When AlIr2MnY (space group I-4m2, No. 119) is calculated with PBEsol (remark: not the ground state), the density of states within about 0.2 eV of the Fermi level is 0.855 states/eV per atom, the spin polarisation near the Fermi level is 22.07 %, the shear modulus (Hill average) is 33.72 GPa, the Young's modulus (Hill average) is 93.92 GPa, the elastic constant C11 is 182.7 GPa and the elastic constant C12 is 109.9 GPa.

We ran AM05 on Sn2CuPd2 (space group P-3m1, No. 164) and found that its density of states within about 0.2 eV of the Fermi level is 0.286 states/eV per atom.

We ran HSE06 on In3AsSb2 (space group P3m1, No. 156) and found that its density of states within about 0.2 eV of the Fermi level is 0.020 states/eV per atom.

We ran r2SCAN on Zn5CuY (space group P4/mmm, No. 123) and found that its density of states within about 0.2 eV of the Fermi level is 0.465 states/eV per atom.

When Al4Ru5Ta (space group P4/mmm, No. 123) is calculated with PBEsol, the density of states within about 0.2 eV of the Fermi level is 0.585 states/eV per atom.

When W7Nb (space group P4/mmm, No. 123) is calculated with PBEsol (remark: doubtful), the density of states within about 0.2 eV of the Fermi level is 0.371 states/eV per atom.

When ZnRh2B2 (space group I4/mmm, No. 139) is calculated with HISS+SOC, the density of states within about 0.2 eV of the Fermi level is 0.153 states/eV per atom.

When AgPt3Pd (space group C2/c, No. 15) is calculated with LDA, the density of states within about 0.2 eV of the Fermi level is 1.532 states/eV per atom.

When 1T-MoTe2 is calculated with LDA, the density of states within about 0.2 eV of the Fermi level is 0.374 states/eV per atom and the mean Fermi velocity is 3.388 10⁵ m/s.

When Pd5Ta (space group Cmmm, No. 65) (+1.6% biaxial strain parallel to (010)) is calculated with WC, the density of states within about 0.2 eV of the Fermi level is 0.535 states/eV per atom.

We ran TASK on Bi2Eu3 (space group P-3m1, No. 164) and found that its density of states within about 0.2 eV of the Fermi level is 1.094 states/eV per atom, its spin polarisation near the Fermi level is 100 % and its largest spin moment on one atom is 6.620 μB.

We ran r2SCAN on SnNi (space group P6_3/mmc, No. 194) (in the PtSn lattice) and found that its density of states within about 0.2 eV of the Fermi level is 0.670 states/eV per atom, its mean Fermi velocity is 5.814 10⁵ m/s and its largest spin moment on one atom is 0.000 μB.

When SnCSi (space group Imm2) is calculated with HSE12s, the density of states within about 0.2 eV of the Fermi level is 0.151 states/eV per atom.

We ran HSE06 on FeTi4 (space group I4/m, No. 87) (+1.6% biaxial strain parallel to (001)) and found that its density of states within about 0.2 eV of the Fermi level is 0.856 states/eV per atom, its energy relative to the unstrained cell is 7.590 meV/atom and its mean in-plane stress, positive in tension is 4.817 GPa.

When NbNiGe (space group I4/mmm) is calculated with HSE06, the density of states within about 0.2 eV of the Fermi level is 0.522 states/eV per atom.

When CuPd6Pt (space group Fm-3m, No. 225) is calculated with PBEsol, the density of states within about 0.2 eV of the Fermi level is 1.487 states/eV per atom, the shear modulus (Hill average) is 63.42 GPa, the Young's modulus (Hill average) is 173.0 GPa, the elastic constant C11 is 261.7 GPa, the elastic constant C12 is 186.5 GPa and the elastic constant C44 is 90.05 GPa.

We ran PBEsol on CuCd (space group Pnma) (on the lattice of PdCd) and found that its density of states within about 0.2 eV of the Fermi level is 0.324 states/eV per atom.

We ran rMS-RPBEl on Sc2LaSi3 (space group P4/mmm, No. 123) and found that its density of states within about 0.2 eV of the Fermi level is 0.805 states/eV per atom.

When CoS (space group P6_3/mmc, No. 194) (in the TaS lattice) is calculated with r2SCAN, the density of states within about 0.2 eV of the Fermi level is 0.511 states/eV per atom, the mean Fermi velocity is 3.156 10⁵ m/s, the spin polarisation near the Fermi level is -26.78 % and the largest spin moment on one atom is 2.434 μB.

When ZnRhPtTi (space group I-4m2, No. 119) (in the TiPtNiZn lattice) is calculated with PBEsol, the density of states within about 0.2 eV of the Fermi level is 0.405 states/eV per atom, the mean Fermi velocity is 5.777 10⁵ m/s, the Drude plasma energy (mean over directions) is 5.439 eV, the Drude plasma energy (along c) is 7.391 eV, the resistivity times mean free path, ρλ (mean over directions) is 10.43 10⁻¹⁶ Ω m² and the resistivity times mean free path, ρλ (in the basal plane) is 19.38 10⁻¹⁶ Ω m².

We ran HSE06 on BaCaIrAgN (space group Imma) (+1% biaxial strain in the (001) plane, other dimensions held) and found that its density of states within about 0.2 eV of the Fermi level is 0.375 states/eV per atom, its energy relative to the unstrained cell is 3.327 meV/atom and its mean in-plane stress, positive in tension is 2.294 GPa.

When Pt2ZrSe3Te3 (space group P3m1, No. 156) is calculated with r2SCAN+D3(BJ), the density of states within about 0.2 eV of the Fermi level is 0.199 states/eV per atom.

We ran optB88-vdW on NaK3N4Cl2 (space group Cm, No. 8) and found that its density of states within about 0.2 eV of the Fermi level is 0.544 states/eV per atom.

When KO8 (space group I4mm, No. 107) is calculated with r2SCAN, the density of states within about 0.2 eV of the Fermi level is 0.398 states/eV per atom.